First-principles data

HCOOH(ads) → COOH(ads) + H(ads) on chd-precovered (1.2 nm⁻²) Ru(10-15), 1.69 nm² cell, chd: 1,3-cyclohexadiene by RPBE//rev-vdW-DF2 (remark: the clean surface was searched harder than the layer; the saddle is mainly another motion than the bond's breaking; the clean surface's cell may differ in width; the clean surface's value is doubtful) => transition-state destabilisation relative to the clean surface, both energies referenced to the gas (positive = less stable) 0.13 eV
elementary step RhCl3* → RhCl2* + Cl* on NH-covered Rh(111) with 7.9 preadsorbed NH per nm², surface cell area 1.01 nm² by r2SCAN+rVV10//rev-vdW-DF2 (remark: the same calculation in rev-vdW-DF2 missed its lab check on clean surfaces' barriers; the layer rearranges into a higher form than its reference, and a lower one may exist; the slab's lower magnetic state isn't used; the clean surface's value is doubtful) => transition-state destabilisation relative to the clean surface, both energies referenced to the gas (positive = less stable) 1.37 eV
reaction Ir(cod)(Cp)* + O* → Ir(cyclo[CCH2CH2CHCHCH2CH2CH])(Cp)* + OH* on Ir(211) precovered with 7.7 O per nm², 1.82 nm² cell, cod: 1,5-cyclooctadiene by r2SCAN+rVV10//rev-vdW-DF2 (remark: the same calculation in rev-vdW-DF2 missed its lab check on clean surfaces' barriers; the clean surface was searched harder than the layer; it binds differently on the clean surface; the clean surface's cell may differ in width) => transition-state destabilisation relative to the clean surface, both energies referenced to the gas (positive = less stable) 1.94 eV
reaction MoCp2Cl2* + Al* → MoCp2Cl* + AlCl* on Mo(110) precovered with 14.3 Al per nm², surface cell area 1.75 nm² by RPBE//rev-vdW-DF2 (remark: the barrier may be too high, as the path starts above the reactants' lowest state; a lower path, on which other bonds change too, may exist; it binds differently on the clean surface; the clean surface's cell may differ in width) => transition-state destabilisation relative to the clean surface, both energies referenced to the gas (positive = less stable) 1.76 eV